{"formula": "a-InGaZnO4 cooled at a rate of 270 × 10¹² K/s", "case": "Ga atom (bonded to 5 O; 3.94 Å from the defect) at an O vacancy holding two H (charge +2; as one H on metal and a hydroxyl; the missing O was bonded to 3 Zn; nearest metals Zn at 1.8 Å, Zn at 2.2 Å, Zn at 2.5 Å, Zn at 3.2 Å and In at 3.7 Å)", "xc": "HSE06 on r2SCAN geometries", "remark": "such values missed their lab check; a learned potential made the glass", "⁷¹Ga quadrupole coupling constant (C_Q) [MHz]": -10.0}